DFT results

r2SCAN + T-matrix predicts that Pd on Si's site in 4H-SiC (space group P63mc) (4H polytype, hexagonal (h) Si site, charge -1, 3 unpaired electrons) (remark: not checked against measurements; the defect's scattering is probably a little low; a weak resonance can come from the cell's size; leaves out scattering by the defect's spin or reorientation) has a resonant phonon-scattering frequency of 3.9 THz.

r2SCAN + T-matrix gives As at an interstitial site (As_{i}) in cubic diamond (C) (charge +1, 2 unpaired electrons) (remark: not checked against measurements; leaves out scattering by the defect's spin or reorientation) a resonant phonon-scattering frequency of 5.9 THz.